DFT results

Task: estimate the r2SCAN result for Ru5Cu (P-6m2).
Answer: density of states within about 0.2 eV of the Fermi energy 0.822 states/eV per atom, direction-averaged Drude plasma frequency 6.742 eV, intraband plasma energy for polarisation parallel to the basal plane 7.521 eV, free-carrier plasma energy in the c direction 4.822 eV, direction-averaged ρλ 6.088 10⁻¹⁶ Ω m² and in-plane ρλ product 4.991 10⁻¹⁶ Ω m²

Q: What does GAM give for Na2SiN2 (C2/m)?
A: The shear modulus (VRH average) is 17.45 GPa, the Young's modulus E in the Hill approximation is 45.14 GPa and the Poisson's ratio (Hill) is 0.293.